silicon-doped Hf₀.₇₅Zr₀.₂₅O₂, monoclinic P21/c polymorph, 3.12% cation-site doping, stress-free, one quasi-random Hf23Zr8SiO64 cell by HSE06 (remark: not checked against measurements) → average ion-clamped dielectric constant ε∞ 4.30
Co substituting for Si at the (114)[1-10] symmetric tilt grain boundary in C11b WSi2, one solute atom per 0.82 nm² by r2SCAN (remark: not checked against measurements; may not be fully relaxed) → E_seg,min (from a substitutional site in bulk WSi₂, negative if bound) -2.27 eV
reaction TaCp2* → Ta(cyclo[CCHCHCHCH])(Cp)* + H* on N-terminated ε-TaN(10-11) by harmonic transition-state theory on optB88-vdW//rev-vdW-DF2 (remark: the same calculation in rev-vdW-DF2 missed its lab check on barriers; the barrier may be too low, as DFT didn't follow the whole path; the barrier may be far too high, as the path may not begin at the reactant's lowest pose) → 200 °C forward rate constant, log10(k/s⁻¹) 9.9, 300 °C forward rate constant, log10(k/s⁻¹) 10.7, 400 °C forward rate constant, log10(k/s⁻¹) 11.2
WN [Pm-3m], dissolved Os, rich limits set by the pure elements or spontaneous vacancies, ignoring other compounds by PBEsol on r2SCAN geometries (remark: not checked against measurements; a lower, disordered structure isn't counted; a lower resting form isn't counted; this route is in doubt) → activation energy for interstitial diffusion at equilibrium under W-rich conditions, referenced to the most stable site 5.66 eV, activation energy for interstitial diffusion at equilibrium under N-rich conditions, referenced to the most stable site 6.75 eV
beta-Ga₂O₃, complex of a gallium-site vacancy and hydrogen in an interstitial position, on the Ga site with 4 O neighbours at a mean 1.84 Å, net spin 1 μB at charge +1 and 2 μB at charge 0, in a metastable form at charge +1 by r2SCAN (remark: may be a broken-symmetry spin state; one charge is never the lowest (negative U); the spin is unsure; from an extrapolated curve; such values missed their lab check) → lattice relaxation energy in charge state +1, starting from the relaxed structure of charge state 0 0.78 eV, SHR in charge state +1, from the geometry of charge state 0 18
Al(111) surface, no adsorbates or surface termination groups, reaction Ru(dmbd)(CO)3 → Ru(dmbd)(CO)2* + CO* (dissociative adsorption; dmbd = 2,3-dimethylbutadiene), 1.10 nm² cell by r2SCAN+rVV10 (remark: a bond of the adsorbed molecule has already changed) → ZPE correction to the adsorption energy of the unreacted adsorbed state -0.01 eV
amorphous oxide of In and Zn in the atomic ratio 1:5, O atom (bonded to 4 Zn; 3.95 Å from the defect) at interstitial H (charge +1; as a hydroxyl; nearest metals Zn at 2.4 Å, Zn at 2.4 Å, Zn at 2.6 Å, Zn at 2.6 Å and In at 2.7 Å) by LAK on r2SCAN geometries (remark: such values missed their lab check; a learned potential made the glass) → C_Q(¹⁷O) -2.87 MHz
gaseous RuOCl4, name: tetrachlorooxoruthenium by binary-encounter-Bethe (BEB) theory on G0W0 levels//ωB97X-D3(BJ) (remark: not checked against measurements) → maximum total electron ionization cross section σ_max 19.7 Å², electron impact energy at maximum σ_ion 74 eV
a free-standing (010) film of 6 cation layers cut from antipolar orthorhombic (Pbca) ZrO2, indexed on a 10.1 × 5.3 × 5.1 Å cell, with 2 × (O replaced by NH) on each face per 51 Å² cell by LDA on r2SCAN+rVV10 geometries (remark: not checked against measurements; the bare film is only metastable) → E_sub per O replaced by NH (referenced to the clean slab, NH₃ consumed, H₂O formed, negative if favored) 0.801 eV
Cu(111) surface, no adsorbates or surface termination groups, reaction NMe2* → MeN=CH2* + H* (ligand's decomposition on a metal; following HNMe2 → NMe2* + H), 0.88 nm² cell by r2SCAN+rVV10 → R(C-H) in the transition-state geometry, bond broken 1.54 Å, minimum possible magnitude of the imaginary frequency at the saddle point 981 cm-1
a-Mo₇₂Si₁₈N₁₀, melt-quenched, atoms at rest by LDA + Kubo-Greenwood on PBEsol geometries (remark: the same calculation in r2SCAN missed its lab check on glasses; quenched so fast that a real film may be bonded otherwise; a learned potential made the glass) → residual dc resistivity 136 μΩ·cm
bare Ir(111), band of the Al-C stretch of CH3 bonded to Al (mixed with the rock of CH3 bonded to Al; one mode per cell) at the reacting site before the step Cl* + AlMe2* → AlMe2Cl (earlier: AlMe2Cl monomer dissociates at its bond to Cl), 1.0 nm² cell by PBEsol → mean length of the bonds involved in the stretch 1.949 Å
amorphous oxide of Ga and Zn in the atomic ratio 1:5, O atom (bonded to 2 Ga and 2 Zn; to 2 Ga and 1 Zn without the defect; 2.41 Å from the defect) at an O vacancy (charge +2; the missing O was bonded to 1 Ga and 3 Zn; nearest metals Ga at 2.0 Å, Zn at 2.1 Å, Zn at 2.6 Å, Zn at 2.7 Å and Ga at 3.2 Å) by r2SCAN (remark: not checked against measurements; a learned potential made the glass; without the cell's charged background, about 0.2 eV higher per unit of positive charge; with the core hole its sign may differ) → initial-state chemical shift of the O 1s binding energy from its mean in the defect-free film 0.14 eV, defect-induced initial-state shift in the O 1s binding energy of the same atom 0.23 eV
slab model of the monoclinic HfO₂ (-111) surface (P21/c, free-standing, 5 cation layers), with 1 HF taken up on each face per 44 Å² cell by r2SCAN+rVV10 (remark: the same calculation in HSE06 missed its lab check; sensitive to the arrangement of H; the k-mesh can miss a band edge) → ionisation potential from the bulk valence band maximum averaged over the two faces 6.88 eV
Ru [P63/mmc], randomly placed Mo atoms on Ru sites, 6.2 per 100 lattice sites by PBEsol → D_calc 12.5 g/cm^3, volume change relative to the perfect crystal with the same number of lattice sites (uncertainty at least 0.5 percentage points) 0.9 %
amorphous oxide of In and Zn in the atomic ratio 2:1, In atom (bonded to 6 O; 2.80 Å from the defect) at interstitial H (charge +1; as a hydroxyl; nearest metals Zn at 2.4 Å, In at 2.6 Å, In at 2.8 Å, In at 2.8 Å and In at 3.4 Å) by r2SCAN (remark: not checked against measurements; a learned potential made the glass; includes a lasting rearrangement of the glass; without the cell's charged background, about 0.2 eV higher per unit of positive charge; with the core hole its sign may differ) → initial-state chemical shift of the In 1s binding energy from its mean in the defect-free film -0.09 eV, defect-induced initial-state shift in the In 1s binding energy of the same atom -0.30 eV
amorphous InGaZnO_x (In/Ga/Zn molar ratio 1/1/2), O atom (neighbours Zn at 1.95 Å (which has 4 O), In at 2.16 Å (5 O), In at 2.17 Å (5 O); 3.26 Å from the defect) at an O vacancy with one H 3.6 Å away (charge 0; as H on metal; the missing O was bonded to 1 In, 1 Ga and 2 Zn; the metals nearest to the vacant site are In at 2.0 Å, In at 2.0 Å, Zn at 2.1 Å, Ga at 2.6 Å and Zn at 3.3 Å) by HSE06 on r2SCAN geometries (remark: not checked against measurements; a learned potential made the glass; it may ionize in a larger cell; this form is never the stable one in HSE06) → ¹⁷O isotropic hfcc -89.0 MHz, principal value of A(¹⁷O) with the smallest magnitude -81.0 MHz, ¹⁷O hyperfine coupling Ayy (intermediate-magnitude principal value) -81.0 MHz, principal value of A(¹⁷O) with the largest magnitude -106 MHz
perovskite SrZrO3 with 6 Hf for Zr in 8 formula units, one quasi-random cell, stress-free by HSE06 on r2SCAN+rVV10 geometries (remark: not checked against measurements) → formation energy relative to 0.25 perovskite SrZrO₃ + 0.75 perovskite SrHfO₃ -0.4 meV per formula unit
Fe substituting for In, with H added, near the a-HfO₂/a-In₂O₃ interface, 3.0 Å into the amorphous In2O3 from interface 1 by HISS (remark: one site in one model; a metastable level in HSE06; not checked against measurements) → (+2/+1) charge transition level above the VBM of amorphous In₂O₃ 1.29 eV
amorphous SiO₂ terminated with free OH groups at 1.4 per nm², etch step (*O)2Si(OH)2 + H2O(g) → (*O)Si(OH)3 + *OH (H2O breaking the Si-O back bond; once the site has reacted with 1 H2O), at the Si that starts bonded to O at 1.61, O at 1.63, O at 1.63 and O at 1.64 Å, whose 1.61 Å bond breaks, 1.45 nm² cell by transition-state theory on r2SCAN+rVV10 (remark: this method missed its lab check on barriers; one patch of a glass that a learned potential made; one site of one small amorphous model; the surface is metastable, as it has a lower form) → log10 reaction rate (s⁻¹ per free site, from gas, 1 Torr, 250 °C) -6.8, log10 reaction rate (s⁻¹ per free site, from gas, 1 Torr, 600 °C) -3.4, log10 of the forward rate constant (s⁻¹) at 25 °C, starting from the adsorbed reactant -13.6, log10 of the forward rate constant (s⁻¹) at 250 °C, starting from the adsorbed reactant -2.8, log10 of the forward rate constant (s⁻¹) at 600 °C, starting from the adsorbed reactant 3.0
Si-I, complex of antimony at a substitutional site and interstitial silicon, net spin 0 μB at charge +1 and 1 μB at charge 0, in a metastable form at charge +1 and 0 by DD-r2SCAN → mass-weighted atomic displacement between the relaxed +1 and 0 charge states 1.26 amu^½ Å, max. atomic displacement, +1/0 0.10 Å
intermediate of the gas-phase ligand exchange Pt(acac)2 + SiH(CH3)3 → PtH(acac) + Si(CH3)3(OC(CH3)(CHC(CH3)(O))), singlet, whose only reacting bonds are the old Pt-O and the new Pt-H; acac: acetylacetonate by ωB97X-D3(BJ) → Pt-O internuclear distance for the bond broken in going from reactants to products 1.99 Å, Pt–O Mayer BO (bond cleaved in the reaction) 0.81, Si-H internuclear distance for the bond broken in going from reactants to products 2.59 Å, Si–H Mayer BO (bond cleaved in the reaction) 0.08, Pt-H bond distance (bond that forms during the reaction) 1.54 Å, Mayer bond order of the new Pt–H bond made by the reaction 0.88
zinc-blende ZnS(110) with 1 ML of H₂S (one per surface Zn), one-third dissociated into SH and H, band of the antisymmetric S-H stretch of hydrogen-bonded SH2 bonded to Zn (one mode per cell) at the reacting site after the step S-H* + MoO2Cl2 → S-MoO2Cl* + HCl, 1.2 nm² cell by rev-vdW-DF2 (remark: not checked against measurements; the product may have lower forms) → infrared intensity I⊥ (per cell, field perpendicular to the surface plane) 13 km/mol
association complex formed by Al(C₂H₅)(CH₃)Cl and Zn(C₂H₅)₂ in the gas phase before they exchange ligands to yield Al(C₂H₅)₂Cl and Zn(C₂H₅)(CH₃), singlet by r2SCAN-D4//ωB97X-D3(BJ) (remark: not checked against measurements) → enthalpy at 298 K with respect to the infinitely separated reactants -75.9 kJ mol⁻¹
aqueous oxidation of the Si-Sb bond of SiH2(OH)-SbH2 (a cluster model of antimony-doped silicon) by ClO⁻, 3 further explicit waters, etchant at 1 mol/L, one-step oxidation by DLPNO-CCSD(T)/CBS//B3LYP-D4 plus ωB97M-V/SMD solvation (remark: this method missed its lab check) → ΔGRC relative to isolated reactants (T = 25 °C) 22.2 kJ mol⁻¹, Gibbs energy of the transition state relative to the separated reactants (Si-O forms, Sb-O forms, Si-Sb breaks and O-Cl breaks, 25 °C) 38.2 kJ/mol, ΔG of the product complex vs. separated reactants (25 °C) -383.7 kJ mol⁻¹
solid C18H54AsN3Si6 (SMILES C[Si](C)(C)N([As](N([Si](C)(C)C)[Si](C)(C)C)N([Si](C)(C)C)[Si](C)(C)C)[Si](C)(C)C), molecular crystal, space group P21/c, 4 formula units per primitive cell, an ordered model of a disordered crystal by rev-vdW-DF2 → mean bond length ⟨d(As–N)⟩ 1.935 Å, mean bond length ⟨d(Si–N)⟩ 1.773 Å, mean bond length ⟨d(Si–C)⟩ 1.886 Å, shortest intermolecular hydrogen–hydrogen contact distance 2.07 Å, shortest intermolecular d(C···H) 2.83 Å, shortest intermolecular carbon–carbon contact distance 3.53 Å
bimolecular gas-phase abstraction step SiCl₃ + ReF₆ → SiCl₃F + ReF₅ by ωB97X-D3(BJ) → net atomic charge of Re in the first product by Hirshfeld partitioning 0.89 e, newly formed Si–F bond distance in product 2 1.58 Å, Mayer bond order (MBO) of the newly formed Si–F bond in the second product 1.18, Hirshfeld charge on Si in the second product 0.42 e
Mo₃Si [Pm-3n], copper diffusing by the vacancy mechanism, on Mo's site, paired with a vacancy of Mo by r2SCAN (remark: not checked against measurements) → vacancy–solute binding energy, positive for attraction 0.54 eV
α-In₂Se₃-type Ga₂Se₂Te monolayer ordered Se-Ga-Te-Ga-Se upward, relaxed from a polar start, fourfold metal below and sixfold above by HSE06 on r2SCAN+rVV10 geometries (remark: not checked against measurements; the polar form is unstable; another form is lower than the polar one) → vacuum-aligned VBM at Γ (upper-side vacuum) -5.525 eV, E_CBM at Γ w.r.t. the vacuum above the top surface -5.078 eV
cubic Y₂O₃ [Ia-3], bismuth incorporated on the yttrium sublattice, on the Y site with 6 O neighbours at a mean 2.28 Å, net spin 0 μB at charge +2 and 1 μB at charge +1 by r2SCAN + one-dimensional multiphonon theory with HSE06 coupling (remark: one charge is never the lowest (negative U); from an extrapolated curve; other routes probably dominate; such values missed their lab check badly, and real capture can be far faster) → σn (direct multiphonon, 300 K, q = +2) 1.9e-21 cm²
a-InGaZnO₄, one Ar atom, at one cell's bottleneck, in a ring of 3 Ga, 1 In, 1 Zn and 5 O atoms, centred 1.09 Å from the nearest atom of the undisturbed glass, closest contact Ar to O 2.53 Å by PBE0-D3(BJ) on r2SCAN+rVV10 geometries (remark: not checked against measurements; a learned potential made the glass; bonds of the glass change; a lower path may be missing; the top is approximate, as no saddle converged) → gas permeation barrier, taken as the maximum insertion energy along the easiest path through the glass with respect to the free gas 4.22 eV, migration energy Em (deepest site to the peak of the lowest-barrier path across the glass) 2.79 eV
short-circuited Ru(0001)/ZrO₂(111)/Ru(0001) capacitor with a polar Pca2_1 film, 6 cation planes thick, hcp Ru strained to fit the film, abrupt single-domain model, polarization counted from cubic fluorite, polarized from bottom to top, with one O vacancy just above cation plane 1 from the bottom (by its place in the cubic fluorite), on a site that is fourfold in the bulk, one per 46 Å², neutral cell by r2SCAN+rVV10 (remark: not checked against measurements) → distance of the closest zirconium atom from the vacancy site in the optimised geometry 2.19 Å, distance of the closest oxygen atom from the vacancy site in the optimised geometry 2.00 Å